Calculated properties

film of Sn on O-terminated diamond (001) | r2SCAN with HSE06 band edges (remark: this method failed its lab check) | n-type Schottky barrier: 3.93 eV | p-type Schottky barrier: 1.37 eV
Fd-3m TiW (100) [bcc (100)] contact to R-3m CuAlO2 (01-12) | r2SCAN+rVV10 with HSE06 band edges (remark: this method failed a lab check: a barrier's change between two metals on one substrate) | n-type Schottky barrier: 1.60 eV | p-type Schottky barrier: 1.90 eV